DFT results

trirutile zinc tantalate, carbon substitutional on oxygen (site 1 of 2), 8.33% C-doped / TASK / net magnetic moment of the simulation cell (spin only) 1.991 μ_B / largest single-site spin moment (m_max) 0.810 μ_B
Ca2Al2O5 [Fmmm], Ge substituting for Al (4-fold site), 1 in 8 / r2SCAN / net magnetic moment of the simulation cell (spin only) 1 μ_B / largest single-site spin moment (m_max) 0.184 μ_B
tetragonal Ta2VO6 [#136], rhenium substitutional on tantalum, substitution level 1/8 / PBEsol (remark: not the ground state; doubtful: the run may have ended in a false, metastable or unconverged electronic or spin state) / net magnetic moment of the simulation cell (spin only) 8 μ_B / largest single-site spin moment (m_max) 1.789 μ_B
orthorhombic rubidium hydrosulfide [#63], neutral vacancy on the rubidium sublattice, 24-site supercell / r2SCAN / net magnetic moment of the simulation cell (spin only) 1 μ_B / largest single-site spin moment (m_max) 0.086 μ_B
SnSi15 [Cm], neutral Si vacancy (site 11 of 15), 48-atom cell / TM (remark: doubtful: the moment doesn't fit the electron count, so bands are partly filled on this k-mesh) / net magnetic moment of the simulation cell (spin only) 0.619 μ_B / largest single-site spin moment (m_max) 0.106 μ_B
Pb2ZrTiO6 [R3m], In substituting for Pb (site 2 of 2), 1 in 8 / r2SCAN / net magnetic moment of the simulation cell (spin only) 1 μ_B / largest single-site spin moment (m_max) 0.245 μ_B
Na3Ag3Mn3Te5S [Cm], close pair / r2SCAN (remark: not the ground state) / net magnetic moment of the simulation cell (spin only) 30 μ_B / largest single-site spin moment (m_max) 4.535 μ_B / E_int of the pair (< 0 for attraction) -0.287 eV
wolframite nickel tungstate, arsenic substitutional on tungsten, 25% As-doped / PBEsol+U (remark: not the ground state) / net magnetic moment of the simulation cell (spin only) 7 μ_B / largest single-site spin moment (m_max) 1.787 μ_B